Calculated properties

compound; space group; system; functional; remark; calculated band gap [eV]; lab value
α-chromia; -; -; TPSS; -; 2.03; band gap 3.3 eV (crystalline)
Ba2CoMoO6; Fm-3m; P = 5 GPa; vdW-DF2; -; 0.00; -
silver; -; P = 6 GPa; PBE+D3(BJ); -; 0.00; Ag (Fm-3m) at ambient pressure: band gap 0 eV (a metal, no gap)
CuOsZr2; P4/mmm; +1.6% uniaxial strain parallel to [110]; GGA-PBE; -; 0.00; -
ordered SnS0.5Se0.5; Pmn21; -; HSE06@PBE; -; 1.00; -
Hf2Ta2NbC5; R-3m; +2% biaxial strain in the (0001) plane, other dimensions held; optB88-vdW; -; 0.00; -
willemite-II silicon nitride; I-43d; (001) biaxial strain, ε = -0.5%; GFN1-xTB (tight binding); -; 4.59; unstrained Si3N4 (amorphous): band gap 5.0 eV (approximate value)
PtIrGeSi; Pm; -; AM05; -; 0.00; -
potassium diiodoargentate; P-3m1; -; PBE+D4; -; 2.27; -
ordered Sn0.5Ge0.25Si0.25O2; Pm; (001) biaxial strain, ε = +3%; GGA-PBEsol; -; 1.17; -
AuO6ScSn2; Pmm2; P = 7.5 GPa; WC; doubtful: the gap is so narrow that the bands may be crossed or inverted; 0.09; -
AgCl6Cs2Y; Fm-3m; -; HSE06@PBE; -; 5.34; -
chalcopyrite copper gallium telluride; -; -; GGA-PBEsol; -; 0.35; band gap 1.24 eV (300 K, p-type)
marcasite-type RuP2; Pnnm; +1% uniaxial strain along [100]; GW (G₀W₀@PBE); -; 0.88; unstrained RuP2 (Pnnm): optical gap 0.8 eV (298 K)
FeCoPtNi; Pmmm; +2.4% biaxial strain in the (010) plane, other dimensions held; GGA-PBEsol; -; 0.00; -
Hf2NbO9Pb3; P4/mmm; -; LAK; -; 0.00; -